Calculated properties

## ordered YFe2Si1.5Ge0.5 (Amm2), (001) in-plane biaxial strain of -2.4%
r2SCAN results
lowest zone-centre optic mode frequency (negative when imaginary): 106.8 cm⁻¹

## PdPtH6 (R-3)
r2SCAN results
lowest zone-centre optic mode frequency (negative when imaginary): 127.0 cm⁻¹

## BaAu2As2 (P2_1/m)
PET-OMat-S (machine-learned potential) results
lowest zone-centre optic mode frequency (negative when imaginary): 27.18 cm⁻¹

## Cd3HgTe4 (Pmm2)
LDA results
lowest zone-centre optic mode frequency (negative when imaginary): 23.89 cm⁻¹